r2SCAN + transition-state theory run on single hydrogen atom at an oxygen vacancy site in amorphous In-Ga-Zn oxide, cation ratio In:Ga:Zn = 3:2:1, averaged over sites (remark: a learned potential made the glass; not checked against measurements; in r2SCAN it would probably ionise first at some sites) finished: log10 hopping rate [s⁻¹], easiest (lowest-Ea) H hop among metals, charge +1, 100 °C = -7.7, log10 hopping rate [s⁻¹], easiest (lowest-Ea) H hop among metals, charge +1, 250 °C = -1.7